elementary step SiH2Cl2* → SiH2Cl* + Cl* on the Si termination of Mo3Si(110) at 7.4 nm⁻² Br precoverage, 1.35 nm² cell; rev-vdW-DF2; transition-state Si–Cl bond length for the bond being broken: 2.85 Å; transition-state imaginary-mode wavenumber with immobile slab atoms, sign dropped: 94 cm^-1; net charge on the adsorbate at the saddle point (Bader partitioning): -0.62 e; zero-point vibrational energy correction to the forward reaction barrier: -0.04 eV